Computed values

[DFT-LDA] tetragonal CaPtPdGa2(100) slab (P4/nmm), thickness t = 4.1 Å: density of states within about 0.2 eV of the Fermi level = 0.467 states/eV per atom
[HISS] Ta3MoAsP3 (Amm2): density of states within about 0.4 eV of the Fermi level = 0.266 states/eV per atom
[DFT (PBEsol)] orthorhombic La3Ir3Ga2(010) slab (Cmcm), thickness t = 11.8 Å: surface energy = 1.0 J/m²
[rev-vdW-DF2] triclinic In5AlAs6 (P-1), neutral In monovacancy (site 3 of 3), calculated in a cell of 36 atoms: density of states within about 0.4 eV of the Fermi level = 0.454 states/eV per atom
[DFT (PBEsol)] Mo2SSe2Te, P at the Se position (site 2 of 2) in a sheet, on 1 of 12 sublattice sites (remark: doubtful): ionization potential = 4.9 eV
[DFT (PBEsol)] vacancy-ordered double perovskite Rb2TeI6 (P4/mnc), neutral I vacancy (5-fold site), 36-atom cell, from the pure elements: defect formation energy = 1.4 eV
[DFT-LDA] trigonal Au7In3 (P-3c1) (remark: doubtful: it includes the strain energy of another functional's geometry): energy of formation = -0.1 eV per atom
[DFT (PBEsol)] tetragonal ZrPd9Sb2 (P4/mmm), neutral Pd monovacancy (site 3 of 4), 24-atom cell, chemical potentials of the pure elements: defect formation energy = 1.2 eV
[r²SCAN+rVV10] NiAs-type cobalt monoantimonide(11-20) slab, thickness t = 3.8 Å: work function = 4.7 eV
[WC] tetragonal MgNiIn5 (P4/mmm): density of states within about 0.4 eV of the Fermi level = 0.436 states/eV per atom
[B3PW91] beta-NaFeO2-type zinc germanium nitride, vanadium at the Ge position, on 1 of 8 sublattice sites (remark: doubtful): computed widest gap near the Fermi level = 2.653 eV [expt.: ZnGeN2 (Pna21): band gap 3.4 eV (vapor-liquid-solid grown, photoluminescence)]
[hybrid DFT (HSE06)] cubic MgRuNiAl(110) slab (F-43m), thickness t = 8.4 Å: computed band gap = 0.0 eV
[HSE12s] monoclinic ZrTi2Nb6(010) slab (C2/m), thickness t = 9.2 Å: density of states within about 0.2 eV of the Fermi level = 1.129 states/eV per atom
[DFT (r2SCAN)] orthorhombic Sn4Cd4S4TeSe3 (Fmm2): computed band gap = 0.3 eV
[HISS] rhombohedral BaLaNO(11-20) slab (R3m), thickness t = 7.5 Å: ionization potential = 2.8 eV
[DFT (PBEsol)] monoclinic Pd8SbSe2(110) slab (C2/m), thickness t = 7.7 Å: density of states within about 0.2 eV of the Fermi level = 0.555 states/eV per atom
[DFT (r2SCAN)] trigonal Ta2TiSiC4 (P3m1): computed band gap = 0.0 eV
[DFT (r2SCAN)] CaLa2SnO6 (R-3), Ta substituting for Sn, 1 in 4: net spin moment of the cell = 0.999 μB, largest spin moment on one atom = 0.503 μB
[hybrid DFT (HSE06)] tetragonal Pt8Sb (I4/mmm), neutral Sb-on-Pt antisite defect (next to 11 Pt and 1 Sb), Sb-rich environment, 27 atoms per supercell (remark: doubtful: it includes the strain energy of another functional's geometry): defect formation energy = -1.1 eV
[DFT (r2SCAN)] tetragonal Pt4Cu(110) slab (I4/m), thickness t = 8.6 Å: density of states within about 0.2 eV of the Fermi level = 1.312 states/eV per atom
[DFT (r2SCAN)] cubic TaMn2Ga (Fm-3m), Nb at the Ta position, on 1 of 8 sublattice sites: substitution energy = -0.2 eV
[DFT (r2SCAN)] Fe3CoNi (P4mm), (110) surface, 5.2 Å film: work function = 4.6 eV
[SOGGA] orthorhombic Ir12Cu12Al23Ga (Cmm2): density of states within about 0.4 eV of the Fermi level = 0.097 states/eV per atom
[r²SCAN+SOC] MgCu3Ga2 (P63/mmc), Sn substituting for Mg, 1 in 6: density of states within about 0.4 eV of the Fermi level = 0.289 states/eV per atom